DFT results

Cd3Zn2S3Se2(1 0 0) slab [Imm2], 4.0 Å film by PBEsol => electron affinity 3.7 eV
TaRu5Si4(1 1 0) slab [P4/mmm], 4.1 Å film by SOGGA (remark: doubtful: it includes the strain energy of another functional's geometry) => surface energy 2.5 J/m2
ZrSHCl [R3m], neutral Cl antisite on the S site (Cl_{S}), 28-atom cell, from the pure elements by r2SCAN+D3(BJ) => defect formation energy 0.8 eV
Ti6PdBi [Pm-3], Ge incorporated on the Bi sublattice (Ge_{Bi}), 1 in 4 by PBEsol => substitution energy -1.4 eV
Sr2Ca2SbBiO(1 0 0) slab [I4mm], 9.5 Å film by vdW-DF3-opt2 (remark: doubtful: it includes the strain energy of another functional's geometry) => surface energy 1.0 J/m2
Ag8Sb(1 1 0) slab [I4/mmm], 12.3 Å film by optPBE-vdW => work function 4.5 eV
CoNi2, (001) slab, about 10 Å thick by HSE06 => net moment 1.2 μB/atom
Ca3Ag2F8(1 0 0) slab [P2/m], 13.3 Å film by HSE06 (remark: doubtful: the cell may not be fully relaxed) => ionization energy 6.8 eV
Ag2Ga2SSe3 [C2], In incorporated on the Ga sublattice (In_{Ga}), 1 in 8 by DD-RSH-CAM => theoretical widest gap near the Fermi level 2.006 eV, theoretical gap between filled and empty levels 2.006 eV
V8Au(1 1 0) slab [I4/mmm], 6.3 Å film by HISS => theoretical band gap 0.0 eV
Hg2Zn3SeTe4(11-20) slab [R3m], 6.5 Å film by PBEsol => ionization energy 5.2 eV
SrRhCoAs2(1 0 0) slab [I-4m2], 7.8 Å film by HSE06 => work function 4.1 eV
beta-OsP4 [P-1] by LDA => theoretical band gap 1.2 eV; vs experiment: band gap 0.6 eV (h, triclinic, powder, 450 to 500 K, thermal gap, twice the resistivity activation energy, resistivity vs temperature)
InGa2AlAs4 [Amm2], neutral vacant Ga site (Va_{Ga}), 64-atom cell by LDA => theoretical gap between filled and empty levels 0.000 eV
TiPtAu [I4mm], (110) surface, 4.7 Å film by PBEsol+DMFT => largest lasting moment of a d shell in the paramagnet 0.207 μB, largest instantaneous moment of a d shell 1.597 μB, mass enhancement of the quasiparticles 1.176
Zn6Se5Te(10-10) slab [P31m], 18.1 Å film by r2SCAN => surface energy 0.4 J/m2
MgMnC2O6 [R-3], Fe incorporated on the Mn sublattice (Fe_{Mn}), 1 in 4 by DSH (remark: doubtful) => theoretical widest gap near the Fermi level 7.547 eV
rubidium hexafluorohafnate(IV) (Rb2HfF6) [P-3m1], Na incorporated on the Rb sublattice (Na_{Rb}), 1 in 6 by PBEsol => substitution energy 0.7 eV
Mg15Bi [P-6m2], neutral N at an interstitial site (N_{i}), 32-atom cell, Bi-rich by mBEEF (remark: doubtful: it includes the strain energy of another functional's geometry) => defect formation energy -1.7 eV
Cs2ThH2S4(1 1 0) slab [P-1], 9.8 Å film by HSE06 => theoretical band gap 3.6 eV
Ti6CuTe2(10-10) slab [P-62m], 6.1 Å film by LDA => work function 3.7 eV
Hf3RhCo2 [Cmmm] by PBEsol => volume 16 Å³/atom
ScAu8Ga2 [P-1], (010) surface, 9.8 Å film by MACE-MPA-0 (machine-learned potential) => surface energy 0.6 J/m2
Fe2Co(1 1 0) slab [I4/mmm], 9.9 Å film by HSE06 (remark: doubtful: the cells may be in different spin or electronic states, so their differences needn't come from the stated change) => work function 4.7 eV
BaSr3Zn2 [C2/m], neutral H interstitial, 36-atom cell by PBEsol => density of states within about 0.4 eV of the Fermi level 1.193 states/eV per atom
ScNi2P2 [I4/mmm] by HSE06 => density of states within about 0.2 eV of the Fermi level 0.205 states/eV per atom
Y4Sb3Te [Cmmm] by SG4 (remark: doubtful: it includes the strain energy of another functional's geometry) => energy of formation -1.3 eV/atom
ordered Si3.5Ge1.5C2 [P1], neutral vacant Si site (Va_{Si}) (site 6 of 7), 28-atom cell by r2SCAN+SOC (remark: doubtful: the cell, or its vacuum, may be too small for this result) => density of states within about 0.4 eV of the Fermi level 0.179 states/eV per atom
HfZr2TiO8 [Imm2] by HSE06 => theoretical band gap 4.1 eV
HfSeTe [P3m1], As incorporated on the Se sublattice (As_{Se}) (site 1 of 4), 1 in 16 by HSE12s => density of states within about 0.4 eV of the Fermi level 0.142 states/eV per atom
polonium(II) sulfide (PoS) [P1], neutral O at an interstitial site (O_{i}), 24-atom cell by WC => theoretical widest gap near the Fermi level 0.349 eV, theoretical gap between filled and empty levels 0.349 eV
Tl2ReCl2Br4(0 0 1) slab [C2/m], 5.9 Å film by PBEsol (remark: not the ground state) => electron affinity 4.9 eV